DFT results

Q: What does r2SCAN with spin–orbit coupling give for hole transport in InLaS3 in #62 (remark: The undoped crystal's own electrons and holes change the coefficient by 10 μV/K or more up to 10¹⁸ per cm³ at 900 K, and the second set's often at heavier doping and lower temperature too. Those values hang on the gap, and on giving electrons and holes the same relaxation time. r2SCAN usually makes a gap too narrow. HSE06 gives these bands a gap of 1.79 eV)?
A: The Seebeck coefficient (1e+18 cm⁻³ doping, 300 K) is 639 μV/K, the Seebeck coefficient (1e+19 cm⁻³ doping, 300 K) is 441 μV/K, the Seebeck coefficient (1e+20 cm⁻³ doping, 300 K) is 247 μV/K and the Seebeck coefficient (1e+21 cm⁻³ doping, 300 K) is 79 μV/K.

Q: What does HSE06 with spin–orbit coupling give for conduction electrons in Ca4F5N in #71?
A: The Seebeck coefficient (1e+18 cm⁻³ doping, 600 K) is -503 μV/K, the Seebeck coefficient (1e+19 cm⁻³ doping, 600 K) is -307 μV/K and the Seebeck coefficient (1e+20 cm⁻³ doping, 600 K) is -131 μV/K.